Simulation summary

Formula & Space group & Theory & Maximum spin magnetic moment on a single atom [μ_B] \\
\hline
Ru4CoNiAl6 & Cmmm & r2SCAN & 0.847 \\